First-principles data

According to r²SCAN, C12 Ge1 Si11 (space group No. 115) has a cell volume per atom of 10.4 Å³/atom.

At the r²SCAN level, Al3 Nd3 O12 Sc2 (space group No. 230) shows a crystal density of 5.30 g/cm³ and a ΔE vs. competing phases of 6 meV/atom.

According to r²SCAN, Si2 Ta1 V5 (space group No. 115) has a crystal density of 7.57 g/cm³, a ΔE vs. competing phases of 82 meV/atom, a cohesive energy (E<sub>coh</sub>) of 5.52 eV/atom and a N(E<sub>F</sub>) of 1.10 per eV per atom.

At the r²SCAN level, PtGa5 (space group I4/mcm) shows a compression modulus of 99 GPa.

According to r²SCAN, Cd3 Te16 Tl8 Zn9 (space group No. 1) has a compression modulus of 31 GPa.

According to r²SCAN+U, Mn2 Nd2 O7 (space group No. 4) has a compression modulus of 169 GPa.

According to r²SCAN, Be1 N4 Si2 Zn1 (space group No. 82) has a high-frequency dielectric constant ε<sub>∞</sub> (r2SCAN) of 4.61.

At the Boltzmann equation in r²SCAN+U level, MgNiO2 (space group I41/amd) (temperature: 300) (remark: without scattering by spins) shows a κ<sub>l</sub>,avg at T = 300 K from r²SCAN+U of 37.7 W/m-K, a κ<sub>lat</sub> along the lowest-conductivity axis (T = 300 K, BTE, r²SCAN+U) of 35.42 W/m-K and a r2SCAN+U Boltzmann-transport phonon thermal conductivity anisotropy factor (highest/lowest direction) at T = 300 K of 1.10.